Task: estimate the PBEsol result for V4ON3 (#221) (remark: doubtful: it includes the strain energy of another functional's geometry).
Answer: alloy formation enthalpy from the Fm-3m parent compounds VO and VN -11.87 meV atom⁻¹